Calculated properties

PtNiCu2Al6 in Cm, (010) surface, 6.2 Å film by DFT (PBEsol) => WF 4.72 eV
(11-20)-oriented SnIn2Au2Pd3 surface in R3m, 4.4 Å thick film by GAM => WF 4.32 eV
Fe4CoGa2 in R-3m, (0001) surface, 5.8 Å film by hybrid DFT (HSE06) => WF 3.86 eV
(100)-oriented InAu2 surface in Cmc21, 8.8 Å thick film by r2SCAN-L (remark: doubtful: the cells may differ in a second way, such as a distortion that only some of them made, so their differences needn't come from the stated change) => WF 4.29 eV
TaP in I41md, (100) surface, 9.9 Å film by DFT (r2SCAN) => WF 4.84 eV
Co5GeSi4 in P4/m, (110) surface, 18.1 Å film by DFT (PBEsol) => WF 4.65 eV
OsO2Cl2 in I4/mmm, two-dimensional structure, N = 2 layers by PBEsol+SOC (remark: doubtful) => WF 6.97 eV
Sc5AuCu4 in P4/mmm, (101) surface, 12.7 Å film by SCAN+rVV10 => WF 3.70 eV